Re5Al3 (space group P4/nmm), (001) surface; r2SCAN meta-GGA; surface formation energy 1.8 J/m^2
tetragonal GaZr2NbO8 (space group I-42m, #121), (100) surface; r2SCAN meta-GGA; surface formation energy 1.3 J/m^2
Zr12O23 (space group P1), (20-1) surface; r2SCAN meta-GGA; surface formation energy 1.2 J/m^2
trigonal Th2CF2 (space group P-3m1, #164), (0001) surface; r2SCAN meta-GGA; surface formation energy 0.3 J/m^2
orthorhombic MgP2 (space group Pna21, #33), (100) surface; r2SCAN meta-GGA; surface formation energy 0.6 J/m^2
cubic CaCdSi (space group F-43m, #216), (111) surface; r²SCAN+rVV10; surface formation energy 0.7 J/m^2
orthorhombic sodium magnesium hydride (space group Pnma, #62), (001) surface; r2SCAN meta-GGA; surface formation energy 0.6 J/m^2
tetragonal lead(II) molybdate (space group I41/amd, #141), (100) surface; r2SCAN meta-GGA; surface formation energy 0.2 J/m^2
NiAs-type IrSb, (11-20) surface; DFT (PBEsol); surface formation energy 1.3 J/m^2
trigonal TaNb2Mo3 (space group P-3m1, #164), (01-11) surface; r2SCAN meta-GGA; surface formation energy 3.1 J/m^2
monoclinic LaAcBe2O5 (space group Cc, #9), (11-2) surface; r2SCAN meta-GGA (remark: may be polar); surface formation energy 1.1 J/m^2
HgGa4P4Se (space group R3m), (0001) surface; r2SCAN meta-GGA (remark: may be polar); surface formation energy 0.8 J/m^2
hexagonal WRu3 (space group P63/mmc, #194), (10-10) surface; r2SCAN meta-GGA; surface formation energy 2.7 J/m^2
rhombohedral Nb2Si2P5 (space group R3m, #160), (0001) surface; r²SCAN+D4; surface formation energy 0.1 J/m^2
orthorhombic Be2Ge3O8 (space group Pmn21, #31), (010) surface; r2SCAN meta-GGA; surface formation energy 0.2 J/m^2
orthorhombic Ca3YO4 (space group Cmmm, #65), (021) surface; r2SCAN meta-GGA; surface formation energy 0.7 J/m^2
orthorhombic NdCrB4 (space group Pbam, #55), (121) surface; r2SCAN meta-GGA; surface formation energy 2.5 J/m^2
trigonal Ba6Mg12Bi11Sb (space group P31m, #157), (11-21) surface; r2SCAN meta-GGA; surface formation energy 0.5 J/m^2
rhombohedral LiDy2NbO6 (space group R3, #146), (10-11) surface; r2SCAN meta-GGA; surface formation energy 1.1 J/m^2
RbSnBi (space group P63mc), (11-20) surface; r2SCAN meta-GGA; surface formation energy 0.4 J/m^2
rhombohedral Cu3AsS3 (space group R3c, #161), (11-20) surface; r²SCAN+rVV10; surface formation energy 0.6 J/m^2
orthorhombic HfSn2S4 (space group Pnma, #62), (100) surface; r²SCAN+rVV10; surface formation energy 0.3 J/m^2
orthorhombic MgThSe3 (space group Cmcm, #63), (011) surface; r2SCAN meta-GGA; surface formation energy 0.6 J/m^2
monoclinic oxygen monofluoride (space group C2/c, #15), (100) surface; r²SCAN+rVV10; surface formation energy 0.1 J/m^2
trigonal Cu11Zn3GeS15 (space group P31m, #157), (10-10) surface; r2SCAN meta-GGA; surface formation energy 0.5 J/m^2
CuBe2BS4 (space group P-42m), (210) surface; r2SCAN meta-GGA; surface formation energy 0.8 J/m^2
Ca3Mg6Sn2Si3 (space group P63/m), (10-13) surface; r2SCAN meta-GGA; surface formation energy 0.9 J/m^2
tetragonal Pd2AgHg (space group I4/mmm, #139), (100) surface; DFT (PBEsol); surface formation energy 1.3 J/m^2
rhombohedral Li3MgBiSe (space group R3m, #160), (0001) surface; r²SCAN+rVV10 (remark: may be polar); surface formation energy 0.4 J/m^2
rhombohedral Pb2Bi2SnTe2Se2S2 (space group R-3m, #166), (0001) surface; r²SCAN+rVV10; surface formation energy 0.1 J/m^2
tetragonal W2GeSi3 (space group P4mm, #99), (102) surface; r2SCAN meta-GGA; surface formation energy 2.2 J/m^2
tetragonal Pb5TeS4 (space group I4/m, #87), (310) surface; r2SCAN meta-GGA; surface formation energy 0.2 J/m^2